DFT results

| Compound | Case | Functional | Remark | Result |
|---|---|---|---|---|
| amorphous In-Ga-O with In:Ga = 2:1 | Ga atom (bonded to 4 O at 1.80 to 1.90 Å) (the lower in coupling of 2 such), pristine structure from quench run 4 | r2SCAN meta-GGA | such values missed their lab check; a learned potential made the glass | C_Q(⁷¹Ga) -18.3 MHz; quadrupolar asymmetry 0.84 |
| amorphous In-Ga-Zn-O (In:Ga:Zn = 1:1:4) | Ga atom (bonded to 4 O; 3.69 Å from the defect) at an O vacancy (charge 0; the missing O was bonded to 1 In and 2 Zn; nearest metals Zn at 1.6 Å, Zn at 1.7 Å, In at 1.8 Å, Zn at 2.8 Å and In at 3.0 Å) | HSE06 on r²SCAN geometries | such values missed their lab check; a learned potential made the glass | C_Q(⁷¹Ga) 12.5 MHz |
| Ga2O3 (amorphous) | Ga atom (bonded to 4 O; 3.60 Å from the defect) at an O vacancy (charge +2; the missing O was bonded to 3 Ga; nearest metals Ga at 1.9 Å, Ga at 2.2 Å, Ga at 2.9 Å, Ga at 3.0 Å and Ga at 3.2 Å) | LAK on r²SCAN geometries | such values missed their lab check; a learned potential made the glass; includes a lasting rearrangement of the glass | C_Q(⁷¹Ga) 11.3 MHz |
| amorphous In-Ga-O with In:Ga = 1:5 | Ga atom (bonded to 4 O; 3.37 Å from the defect) at interstitial H (charge +1; as a hydroxyl; nearest metals Ga at 2.4 Å, Ga at 2.5 Å, Ga at 2.6 Å, Ga at 3.0 Å and Ga at 3.4 Å) | HSE06 on r²SCAN geometries | such values missed their lab check; a learned potential made the glass | C_Q(⁷¹Ga) 21.9 MHz |